Simulation summary

We ran r²SCAN on CsCuAs(010) surface in C2/m, no. 12 (film thickness 6.2 Å) and found that its conduction band minimum below the vacuum level is 2.93 eV.

When L12 Ni3Ge in Pm-3m, no. 221 is calculated with r²SCAN, the D(E) averaged from about 0.2 eV below to about 0.2 eV above EF is 0.583 states/eV per atom and the ⟨vF⟩ is 1.507 10⁵ m/s.

We ran r²SCAN on the point defect C_{P} in LaRhP in I4_1md, no. 109 (1 out of 10) and found that its substitution energy is 3.38 eV.

As measured, MgO (Fm-3m) has a mean surface energy of 1 J/m² (298 K). We ran revTPSS on the (11-20) surface of MgO in P63mc (8.1 Å film) (remark: doubtful: it includes the strain energy of another functional's geometry) and found that its surface energy γ is 1.43 J m-2.

We ran r2SCAN-L on URuB4 in Cmmm and found that its D(E) averaged from about 0.4 eV below to about 0.4 eV above EF is 0.939 states/eV per atom.

We ran r²SCAN on the point defect Se_{P} in SrYPt2P2 in P-3m1, no. 164 (1 out of 8) and found that its D(E) averaged from about 0.4 eV below to about 0.4 eV above EF is 0.249 states/eV per atom.

When a vanadium atom occupying a Zr lattice site in SrLa2ZrO6 in R3, no. 146 (1 out of 4) is calculated with AM05+U, the cell spin magnetic moment is 1 μB and the maximum site-projected spin moment is 0.996 μB.

When Au6Cu3Ga2 in P-1 is calculated with HSE (remark: doubtful: it includes the strain energy of another functional's geometry), the formation energy is -0.10 eV atom⁻¹.

We ran GGA-PBEsol on the (100) surface of Ir8Co in I4/mmm (4.0 Å film) and found that its D(E) averaged from about 0.2 eV below to about 0.2 eV above EF is 1.139 states/eV per atom, its spin polarization ratio near the Fermi energy is 1.37 % and its maximum site-projected spin moment is 1.698 μB.

When Zr2NbAg in P4/mmm, no. 123 is calculated with GGA-PBEsol, the bulk modulus is 119 GPa.

We ran r²SCAN on PbCd3Se4 in Pm, no. 6 and found that its a-axis length is 7.480 Å, its lattice parameter b is 4.352 Å, its c-axis length is 7.560 Å and its interaxial angle β in the conventional cell is 97.23 deg.

When the (10-10) surface of ScHfP2 in R-3m (5.3 Å film) is calculated with MS0, the D(E) averaged from about 0.2 eV below to about 0.2 eV above EF is 0.691 states/eV per atom.

When the (010) surface of Pd4AuSn in C2/m (7.9 Å film) is calculated with DFT-LDA, the D(E) averaged from about 0.2 eV below to about 0.2 eV above EF is 0.531 states/eV per atom.

When Ni2CuIn2(10-10) surface in P-3m1, no. 164 (film thickness 14.3 Å) is calculated with GGA-PBEsol, the D(E) averaged from about 0.2 eV below to about 0.2 eV above EF is 0.585 states/eV per atom.

We ran r²SCAN on the point defect Hg_{Cd} in Ag2CdSiSe3Te in Cm, no. 8 (1 out of 4) and found that its a-axis length is 8.509 Å, its lattice parameter b is 8.340 Å, its c-axis length is 7.378 Å, its ⟨d⟩ from the doped site to its 4 NNs is 2.761 Å and its relative change in volume per atom is 0.080 %.

When the point defect Y_{Sr} in Na2SrO2 in P-3m1, no. 164 (1 out of 6) is calculated with r²SCAN, the substitution energy is 0.01 eV.

When Zr2MoAu in P4/mmm, no. 123 is calculated with SCAN+rVV10, the D(E) averaged from about 0.2 eV below to about 0.2 eV above EF is 0.740 states/eV per atom and the ⟨vF⟩ is 4.171 10⁵ m/s.

When the neutral point defect Va_{In} (next to 6 Ag and 6 In) in Au3Ag7In2 in P3m1, no. 156 (48-atom host supercell, chemical potentials taken from the elemental phases) is calculated with SG4 (remark: doubtful: it includes the strain energy of another functional's geometry), the defect formation enthalpy ΔHf is 0.32 eV.

We ran DD-RSH-CAM on TaNbO5 in P2/m, no. 10 and found that its theoretical width of the largest electronic gap close to EF is 4.009 eV and its theoretical energy of the lowest unoccupied state relative to the highest occupied state is 4.009 eV.

We ran r²SCAN on the point defect Sb_{Sn} (site 1 of 2) in CdSn3Te4 in P4/mmm, no. 123 (1 out of 12) and found that its a-axis length is 4.448 Å, its c-axis length is 12.61 Å, its ⟨d⟩ from the doped site to its 6 NNs is 3.137 Å and its relative change in volume per atom is 0.069 %.

We ran rSCAN on CaBe2P2(10-11) surface in P-3m1, no. 164 (film thickness 8.7 Å) and found that its VBM depth below vacuum is 4.07 eV.

We ran r2SCAN+D3(BJ)-ATM on In3GaP4(100) surface in I-42m, no. 121 (film thickness 5.8 Å) and found that its surface energy γ is 1.05 J m-2.

When Sr3CuSn3 in P-1, no. 2 is calculated with r2SCAN+D3(BJ)-ATM, the D(E) averaged from about 0.4 eV below to about 0.4 eV above EF is 0.310 states/eV per atom.

We ran GGA-PBEsol on Cr substituting for V in CaV2O6 in C2/m (25% Cr) and found that its cell spin magnetic moment is 1 μB and its maximum site-projected spin moment is 0.738 μB.

When the neutral point defect Va_{La} (14-fold site) in La2O in P4/mmm, no. 123 (cell size N_atoms = 24) is calculated with HSE, the D(E) averaged from about 0.4 eV below to about 0.4 eV above EF is 0.747 states/eV per atom.

When the (10-10) surface of β-SrCN2 in R-3m (3.4 Å film) is calculated with GGA-PBEsol, the surface energy γ is 0.73 J m-2.

When V9Se8 in P1, no. 1 is calculated with r²SCAN (remark: doubtful: it includes the strain energy of another functional's geometry), the formation energy is -0.75 eV atom⁻¹.

We ran HSE on the point defect Ga_{Cd} in Pb5CdS6 in P-3m1, no. 164 (1 out of 4) (remark: doubtful) and found that its cell spin magnetic moment is 0.500 μB and its maximum site-projected spin moment is 0.155 μB.

We ran GGA-PBEsol on the neutral point defect Va_{Ca} (next to 1 As, 3 Br and 2 P) in Ca4PAsBr2 in P2/m, no. 10 (cell size N_atoms = 32) and found that its cell spin magnetic moment is 1.955 μB and its maximum site-projected spin moment is 0.178 μB.

When Ba2MgB2S6(100) surface in C2/m, no. 12 (film thickness 9.9 Å) is calculated with HISS+SOC, the VBM depth below vacuum is 5.20 eV.

When the point defect K_{Sr} in SrMgPdZn in R3m, no. 160 (1 out of 13) is calculated with r2SCAN+SOC (remark: doubtful: it includes the strain energy of another functional's geometry), the substitution energy is 1.16 eV.

We ran r²SCAN on MgAu2Ga(10-10) surface in P6_3/mmc, no. 194 (film thickness 3.8 Å) and found that its average nearest-neighbor distance is 2.674 Å, its slab thickness d between the centres of the outermost atoms is 2.644 Å and its minimum interatomic distance is 2.665 Å.